Calculated properties

With BEEF-vdW, we obtain for the (110) facet of tetragonal Mo5Ir4Rh [No. 123] (d_slab = 7.7 Å) an electronic density of states near the Fermi level (within about 0.2 eV) of 1.039 states/eV per atom.

Calculations on tetragonal Mg6CuZn [No. 139] with r2SCAN yield an electronic density of states near the Fermi level (within about 0.2 eV) of 0.349 states/eV per atom.

Calculations on the (110) facet of tetragonal MgPd5Al4 [No. 123] (d_slab = 6.4 Å) with rev-vdW-DF2 yield an electronic density of states near the Fermi level (within about 0.2 eV) of 0.360 states/eV per atom.

Calculations on the (001) surface of Ta4TiC5 [Immm] (7.8 Å film) with GAM yield an electronic density of states near the Fermi level (within about 0.2 eV) of 0.354 states/eV per atom.

With LDA, we obtain for a (101)-oriented slab of Nb5Al3 (about 11 Å thick, with zirconium in place of the outermost niobium) an electronic density of states near the Fermi level (within about 0.2 eV) of 0.899 states/eV per atom.

With PBEsol, we obtain for the (110) facet of tetragonal NbW2Si6 [No. 139] (d_slab = 4.5 Å) an electronic density of states near the Fermi level (within about 0.2 eV) of 0.756 states/eV per atom.

Calculations on tetragonal MgSc4Ag5 [No. 123] with LDA yield an electronic density of states near the Fermi level (within about 0.2 eV) of 0.843 states/eV per atom.

Calculations on the (311) facet of Ag (metallic silver) (d_slab = 12.2 Å) with mBEEF yield an electronic density of states near the Fermi level (within about 0.2 eV) of 0.247 states/eV per atom.

With PBEsol, we obtain for the (010) facet of orthorhombic Cs2PdAuO4 [No. 38] (d_slab = 5.2 Å) an electronic density of states near the Fermi level (within about 0.2 eV) of 0.722 states/eV per atom.

With HSE06, we obtain for the (100) facet of tetragonal ZrIn2Al [No. 139] (d_slab = 6.2 Å) an electronic density of states near the Fermi level (within about 0.2 eV) of 0.504 states/eV per atom.

Calculations on a (0001)-oriented slab of Ir2In3 (with a thickness of about 11 Å) with r2SCAN yield an electronic density of states near the Fermi level (within about 0.2 eV) of 0.521 states/eV per atom.

With PBEsol, we obtain for the (010) facet of orthorhombic TaMn2B4 [No. 71] (d_slab = 7.8 Å) an electronic density of states near the Fermi level (within about 0.2 eV) of 0.497 states/eV per atom, a spin polarization P close to the Fermi level of -7.23 % and a maximum atom-resolved spin moment of 2.377 μB.

With PBEsol, we obtain for the (10-10) facet of hexagonal LaScNiP2 [No. 186] (d_slab = 6.9 Å) an electronic density of states near the Fermi level (within about 0.2 eV) of 0.604 states/eV per atom.

Calculations on a sheet of ZrMoS2Te2 [Cm] (1 layer) with r2SCAN+D3(BJ) yield an electronic density of states near the Fermi level (within about 0.2 eV) of 0.740 states/eV per atom.

With EV93, we obtain for the (100) facet of tetragonal Zr2Co2Au [No. 127] (d_slab = 10.4 Å) an electronic density of states near the Fermi level (within about 0.2 eV) of 1.080 states/eV per atom.

Calculations on the (100) facet of tetragonal Y2HfGa2 [No. 127] (d_slab = 18.2 Å) with r2SCAN yield an electronic density of states near the Fermi level (within about 0.2 eV) of 0.927 states/eV per atom.

Calculations on the (10-11) facet of rhombohedral Ir3Sn4 [No. 166] (d_slab = 3.6 Å) with r2SCAN yield an electronic density of states near the Fermi level (within about 0.2 eV) of 0.655 states/eV per atom.

With SOGGA, we obtain for the (11-20) surface of Cu7Al [R-3m] (6.4 Å film) an electronic density of states near the Fermi level (within about 0.2 eV) of 0.306 states/eV per atom.

With vdW-DF-cx, we obtain for Ir4Ni [I4/m] an electronic density of states near the Fermi level (within about 0.2 eV) of 1.259 states/eV per atom.

With r2SCAN, we obtain for the (100) facet of monoclinic Pt6Ag5 [No. 12] (d_slab = 14.7 Å) an electronic density of states near the Fermi level (within about 0.2 eV) of 0.738 states/eV per atom.

With HSE06, we obtain for the (0001) facet of rhombohedral Ni3Au2In2 [No. 166] (d_slab = 6.7 Å) (remark: doubtful) an electronic density of states near the Fermi level (within about 0.2 eV) of 0.383 states/eV per atom.

With r2SCAN, we obtain for the (100) facet of tetragonal La3Si2C2 [No. 139] (d_slab = 5.7 Å) an electronic density of states near the Fermi level (within about 0.2 eV) of 0.731 states/eV per atom.

With r2SCAN, we obtain for the (100) facet of tetragonal TiTaNb [No. 107] (d_slab = 6.5 Å) (remark: doubtful: the cells may differ in a second way, such as a distortion that only some of them made, so their differences needn't come from the stated change) an electronic density of states near the Fermi level (within about 0.2 eV) of 1.132 states/eV per atom.

With r2SCAN+SOC, we obtain for monoclinic Ag2Zn3Ga2 [No. 12] an electronic density of states near the Fermi level (within about 0.2 eV) of 0.276 states/eV per atom.